DFT results

BAs in P63/mmc, +0.5% biaxial strain in the (0001) plane; rev-vdW-DF2; lowest optical-branch frequency at the BZ center (negative for an imaginary mode) 26.62 cm-1
Al4Sb3Bi in P-4m2; SevenNet-0+D3(BJ) (machine-learned potential); lowest optical-branch frequency at the BZ center (negative for an imaginary mode) 45.23 cm-1